HSE06 gives the (110) face of Ba3Ge4Pd2 (C2/m) (film 7.9 angstroms in thickness) a work function of 3.03 eV.

r²SCAN+D3(BJ)-ATM predicts that the neutral point defect V_Hf in HfK2O6Ta (Fm-3m) (40-atom supercell) has a density of states within about 0.4 eV of the Fermi level of 0.759 states/eV per atom.

r²SCAN gives Fe4Pt5 (I4/mmm) a magnetic moment of 1.66 μB/atom.

HSE06 gives the (110) face of CuScY (I4mm) (film 14.1 angstroms in thickness) a computed band gap of 0.00 eV.

PBEsol gives the neutral point defect V_N (site 4 of 4) in ordered Zr0.875Ti0.125N (P4/mmm) (32-atom supercell) a density of states within about 0.4 eV of the Fermi level of 0.371 states/eV per atom.

SOGGA gives the point defect Fe_Ru in C2MnRuY (I-4m2) (1-in-5 replacement) (remark: doubtful) a net spin moment of the cell of 2.913 μB.

r²SCAN+D3(BJ)-ATM gives MgRu2Sc3 (P4/mmm) (remark: doubtful) a density of states within about 0.2 eV of the Fermi level of 0.611 states/eV per atom.

optB88-vdW gives the neutral point defect V_Cl (site 3 of 3) in C3Cl4Se2 (P2_1/m) (supercell size: 36 atoms, reference: pure elements) (remark: doubtful: it includes the strain energy of another functional's geometry) a formation energy of 2.85 eV.

HSE06 predicts that the (001) face of Cu2SSeTeZr (C2/m) (film 21.1 angstroms in thickness) has a computed smallest direct gap of 0.945 eV.

r²SCANh predicts that the neutral point defect Sb_S (site 3 of 3) in SSb (P-3m1) (36-atom supercell) (remark: doubtful) has a computed gap between filled and empty levels of 0.000 eV, a net spin moment of the cell of 0.499 μB and a largest spin moment on one atom of 0.055 μB.

Stillinger-Weber (force field) predicts that the (100) face of ordered Cd0.4Hg0.4Zn0.2S (I-4m2) (film 8.1 angstroms in thickness) has a surface energy of 0.85 J/m2.

HSE06@PBE predicts that MgSe3Zn2 (P3m1) has a computed band gap of 2.53 eV.

r²SCAN+rVV10 gives the (110) face of Cs2F6FeRb (Fm-3m) (film 6.5 angstroms in thickness) an electron affinity of 2.83 eV.

r²SCAN gives Co5Pt2 (C2/m) a density of states within about 0.2 eV of the Fermi level of 0.812 states/eV per atom, a spin polarisation near the Fermi level of -66.13 % and a largest spin moment on one atom of 2.043 μB.

HSE06 gives a (100)-oriented film of CrP2 (about 7 Å thick, with molybdenum in place of the outermost chromium) a density of states within about 0.2 eV of the Fermi level of 0.293 states/eV per atom.

PBEsol gives a substitutional vanadium impurity at the Ti site (5-fold site) in O8SiTi3 (Cm) (1-in-9 replacement) a substitution energy of 2.16 eV.